Computed values

rhombohedral Au3AsS3 in R3c, at 600 K by r²SCAN => median heat-carrier MFP 2.2 nm, v_median of heat-carrying phonons 0.73 km s⁻¹, median heat-carrier lifetime 3.5 ps
orthorhombic PtGeS in Pca21, at 600 K by r²SCAN => median heat-carrier MFP 65 nm, v_median of heat-carrying phonons 2.6 km s⁻¹, median heat-carrier lifetime 23 ps